{"formula": "amorphous In-Ga-Zn-O (In:Ga:Zn = 1:3:2)", "case": "O atom (bonded to 1 In, 1 Ga and 1 Zn; 2.62 Å from the defect) at an O vacancy (charge +2; the missing O was bonded to 2 In and 2 Zn; nearest metals In at 2.0 Å, In at 2.2 Å, Zn at 2.7 Å, Zn at 3.2 Å and Zn at 3.7 Å)", "xc": "HSE06 on r2SCAN geometries", "remark": "such values missed their lab check; a learned potential made the glass", "¹⁷O quadrupolar coupling constant C_Q [MHz]": 6.16}
{"formula": "a-InGaZnO4 (low density, 5.24 g/cc)", "case": "O atom (bonded to 1 In, 1 Ga and 1 Zn at 1.79 to 2.14 Å), defect-free, quenched sample 8", "xc": "r2SCAN with semicore states", "remark": "such values missed their lab check; a learned potential made the glass", "¹⁷O quadrupolar coupling constant C_Q [MHz]": 4.06}
{"formula": "amorphous In-Ga-Zn oxide (In:Ga:Zn = 1:2:1)", "case": "O atom (bonded to 1 Ga and 2 Zn at 1.88 to 1.95 Å), defect-free, quenched sample 4", "xc": "r2SCAN with semicore states", "remark": "such values missed their lab check; a learned potential made the glass", "¹⁷O quadrupolar coupling constant C_Q [MHz]": 4.97}
{"formula": "amorphous In-Ga-Zn oxide (In:Ga:Zn = 3:1:1)", "case": "O atom (of a hydroxyl; neighbours In at 2.07 Å (which has 5 O), In at 2.26 Å (7 O); H at 0.983 Å; 0.98 Å from the defect) at interstitial H (charge -1; as a hydroxyl; nearest metals In at 2.4 Å, In at 2.5 Å, In at 2.9 Å, Ga at 2.9 Å and Ga at 3.3 Å)", "xc": "LAK on r2SCAN geometries", "remark": "such values missed their lab check; a learned potential made the glass; metals trap two of the electrons, and in HSE06 such forms are almost never as stable as charge +1", "¹⁷O quadrupolar coupling constant C_Q [MHz]": 6.27, "asymmetry parameter η of the electric field gradient tensor": 0.81}
{"formula": "amorphous In-Zn oxide (In:Zn = 1:3)", "case": "O atom (bonded to 1 In and 3 Zn; 3.84 Å from the defect) at interstitial H (charge -1; as a hydroxyl; nearest metals Zn at 2.2 Å, Zn at 2.4 Å, Zn at 2.4 Å, Zn at 2.4 Å and Zn at 2.4 Å)", "xc": "HSE06 on r2SCAN geometries", "remark": "such values missed their lab check; a learned potential made the glass; it may ionize in a larger cell; metals trap two of the electrons, and in HSE06 such forms are almost never as stable as charge +1", "¹⁷O quadrupolar coupling constant C_Q [MHz]": -2.04}
{"formula": "amorphous-phase In2O3", "case": "O atom (bonded to 3 In at 2.10 to 2.26 Å), defect-free, quenched sample 2", "xc": "r2SCAN meta-GGA", "remark": "such values missed their lab check; a learned potential made the glass", "¹⁷O quadrupolar coupling constant C_Q [MHz]": 5.60, "asymmetry parameter η of the electric field gradient tensor": 0.55}
{"formula": "amorphous In-Ga-Zn-O (In:Ga:Zn = 1:1:2)", "case": "O atom (bonded to 1 In and 3 Zn at 1.95 to 2.12 Å), defect-free, quenched sample 3", "xc": "r2SCAN meta-GGA", "remark": "such values missed their lab check; a learned potential made the glass", "¹⁷O quadrupolar coupling constant C_Q [MHz]": 1.17, "asymmetry parameter η of the electric field gradient tensor": 0.64}
{"formula": "amorphous In-Ga-Zn-O (In:Ga:Zn = 5:1:3)", "case": "O atom (bonded to 2 In, 1 Ga and 1 Zn at 1.93 to 2.18 Å), defect-free, quenched sample 2", "xc": "HSE06 on r2SCAN geometries", "remark": "such values missed their lab check; a learned potential made the glass", "¹⁷O quadrupolar coupling constant C_Q [MHz]": -2.75}
{"formula": "amorphous In-Ga-Zn-O (In:Ga:Zn = 4:2:3)", "case": "O atom (bonded to 1 In, 1 Ga and 2 Zn at 1.84 to 2.27 Å), defect-free, quenched sample 5", "xc": "r2SCAN meta-GGA", "remark": "such values missed their lab check; a learned potential made the glass", "¹⁷O quadrupolar coupling constant C_Q [MHz]": -4.53, "asymmetry parameter η of the electric field gradient tensor": 0.53}
{"formula": "amorphous In-Ga-Zn-O (In:Ga:Zn = 2:1:1)", "case": "O atom (bonded to 3 In and 1 Ga at 2.01 to 2.27 Å), defect-free, quenched sample 4", "xc": "r2SCAN with semicore states", "remark": "such values missed their lab check; a learned potential made the glass; the sign means little, as η is near 1", "¹⁷O quadrupolar coupling constant C_Q [MHz]": -1.95}
{"formula": "amorphous In-Ga-Zn-O (In:Ga:Zn = 3:1:2)", "case": "O atom (bonded to 1 In, 2 Ga and 1 Zn; 2.63 Å from the defect) at interstitial H (charge -1; as H on metal; nearest metals Zn at 1.7 Å, Ga at 1.8 Å, In at 2.6 Å, Ga at 3.2 Å and Zn at 3.2 Å)", "xc": "HSE06 on r2SCAN geometries", "remark": "such values missed their lab check; a learned potential made the glass; usually not the lowest form at this charge; the sign means little, as η is near 1", "¹⁷O quadrupolar coupling constant C_Q [MHz]": 3.24}
{"formula": "amorphous indium gallium oxide with an atomic In:Ga ratio of 1:5", "case": "O atom (bonded to 3 Ga; 3.35 Å from the defect) at interstitial H (charge +1; as a hydroxyl; nearest metals Ga at 2.5 Å, Ga at 2.5 Å, Ga at 2.7 Å, Ga at 2.8 Å and Ga at 3.1 Å)", "xc": "HSE06 on r2SCAN geometries", "remark": "such values missed their lab check; a learned potential made the glass", "¹⁷O quadrupolar coupling constant C_Q [MHz]": 4.70}
{"formula": "amorphous indium gallium oxide with an atomic In:Ga ratio of 3:1", "case": "O atom (bonded to 3 In at 2.02 to 2.09 Å), defect-free, quenched sample 1", "xc": "LAK on r2SCAN geometries", "remark": "such values missed their lab check; a learned potential made the glass", "¹⁷O quadrupolar coupling constant C_Q [MHz]": 4.05}
{"formula": "amorphous indium gallium oxide with an atomic In:Ga ratio of 1:1", "case": "O atom (bonded to 1 In and 2 Ga at 1.87 to 2.10 Å), defect-free, quenched sample 4", "xc": "LAK on r2SCAN geometries", "remark": "such values missed their lab check; a learned potential made the glass", "¹⁷O quadrupolar coupling constant C_Q [MHz]": 5.95}
{"formula": "amorphous In-Ga-Zn oxide (In:Ga:Zn = 4:1:1)", "case": "O atom (bonded to 4 In; 2.97 Å from the defect) at an O vacancy (charge 0; the missing O was bonded to 3 In and 1 Zn; nearest metals Zn at 1.9 Å, In at 2.0 Å, In at 2.1 Å, In at 2.3 Å and In at 3.7 Å)", "xc": "HSE06 on r2SCAN geometries", "remark": "such values missed their lab check; a learned potential made the glass; it may ionize in a larger cell", "¹⁷O quadrupolar coupling constant C_Q [MHz]": 1.98}
{"formula": "amorphous In-Ga-Zn oxide (In:Ga:Zn = 2:2:1)", "case": "O atom (bonded to 2 In and 1 Ga at 1.86 to 2.16 Å), defect-free, quenched sample 5", "xc": "LAK on r2SCAN geometries", "remark": "such values missed their lab check; a learned potential made the glass", "¹⁷O quadrupolar coupling constant C_Q [MHz]": 4.79}